optPBE-vdW predicts that Ag2 S1 Se1 Sn1 Te1 (space group Cc, #9) has a vt (polycrystal) of 1.379 km s⁻¹ and a θD^el of 150.0 K.

GGA-PBEsol gives Pb4 S5 Sr1 (space group Immm, #71) a vt (polycrystal) of 2.141 km s⁻¹ and a θD^el of 239.8 K.

HSE predicts that Br3 I2 Li1 Tl4 (space group C2/m, #12) has a vt (polycrystal) of 0.973 km s⁻¹ and a θD^el of 95.04 K.

MACE-MPA-0 (machine-learned potential) gives Ge1 Mg4 O8 Zn2 (space group I4/mmm, #139) a vt (polycrystal) of 4.162 km s⁻¹ and a θD^el of 630.2 K.

GGA-PBEsol predicts that Ga5 P3 Sb2 (space group Imm2, #44) has a vt (polycrystal) of 2.930 km s⁻¹ and a θD^el of 339.6 K.

PET-OMat-S (machine-learned potential) predicts that Ge4 Pd1 Pt3 Ti4 (space group P-43m, #215) has a vt (polycrystal) of 2.475 km s⁻¹ and a θD^el of 316.5 K.

PET-OMAD-S (machine-learned potential) gives AlGa3SnSb2Te (space group Cm) a vt (polycrystal) of 2.157 km s⁻¹ and a θD^el of 232.5 K.

GGA-PBEsol predicts that Cu1 Ir1 Mo1 W1 (space group Pmmm, #47) has a vt (polycrystal) of 2.644 km s⁻¹ and a θD^el of 365.7 K.

PET-OMAD-S (machine-learned potential) predicts that Al2 Cu6 Ga1 Mg3 (space group C2/m, #12) has a vt (polycrystal) of 2.433 km s⁻¹ and a θD^el of 338.8 K.

PET-OMAD-S (machine-learned potential) predicts that Ag1 Au2 Mg3 Pd6 (space group C2/m, #12) has a vt (polycrystal) of 2.192 km s⁻¹ and a θD^el of 293.7 K.

PET-OMAD-S (machine-learned potential) gives Ge1 Si1 V2 (space group P21, #4) a vt (polycrystal) of 3.571 km s⁻¹ and a θD^el of 499.4 K.

GGA-PBEsol gives Cd1 Cu2 Ge1 Se2 Te2 (space group Fmm2, #42) a vt (polycrystal) of 1.929 km s⁻¹ and a θD^el of 219.7 K.

PET-OMAD-S (machine-learned potential) gives As1 Ca3 Cl1 Mg1 Se2 (space group Immm, #71) a vt (polycrystal) of 2.889 km s⁻¹ and a θD^el of 330.9 K.

GGA-PBEsol gives As1 Bi2 S1 Se1 (space group C2/m, #12) a vt (polycrystal) of 1.628 km s⁻¹ and a θD^el of 182.4 K.

MACE-MPA-0 (machine-learned potential) gives Al1 Ga3 Ge1 Sb2 Te1 (space group Cm, #8) a vt (polycrystal) of 2.189 km s⁻¹ and a θD^el of 237.7 K.

PET-OMAD-S (machine-learned potential) predicts that As3 S1 Sc2 Y2 (space group Cmmm, #65) has a vt (polycrystal) of 3.204 km s⁻¹ and a θD^el of 382.1 K.